Crystal; Case; Method; Remark; Result
free-standing rutile (P42/mnm) TiO2(001) slab with 10 cation layers; 2×2 cell, with 4 H2O taken up on each face per 84 Å² cell; PBEsol on r2SCAN+rVV10 geometries; "not checked against measurements; sensitive to the arrangement of H"; size of the vacuum-level shift from one face to the other 0.01 eV
a free-standing (001) film of 6 cation layers cut from non-polar orthorhombic (Pbcn) ZrO2; indexed on a 5.0 × 5.6 × 5.2 Å cell, with 2 H2O taken up on each face per 28 Å² cell; PBEsol on r2SCAN+rVV10 geometries; "not checked against measurements; the Pbcn crystal isn't quite a minimum; it may have no barrier to the lower form; sensitive to the arrangement of H; only metastable"; size of the vacuum-level shift from one face to the other 0.00 eV
free-standing (100) slab of monoclinic (P21/c) HfO2 with 6 cation layers; with 2 NH3 taken up on each face per 27 Å² cell; PBEsol on r2SCAN+rVV10 geometries; "not checked against measurements; sensitive to the arrangement of H"; size of the vacuum-level shift from one face to the other 0.02 eV
a free-standing (-101) film of 8 cation layers cut from monoclinic (P21/c) Hf0.5Zr0.5O2; Hf and Zr in alternate planes, with 1 H2O taken up on each face per 35 Å² cell; r2SCAN+rVV10; "not checked against measurements; sensitive to the arrangement of H"; "size of the vacuum-level shift from one face to the other 0.00 eV; ionisation energy minus that of the adsorbate-free film (taken from the bulk valence band edge, mean of both sides) 0.27 eV"
a free-standing (001) film of 6 cation layers cut from θ (C2/m) Al2O3; indexed on a 11.8 × 2.9 × 5.6 Å cell, 2×1 cell, with 2 NH3 taken up on each face per 34 Å² cell; r2SCAN on r2SCAN+rVV10 geometries; "not checked against measurements; sensitive to the arrangement of H"; size of the vacuum-level shift from one face to the other 0.00 eV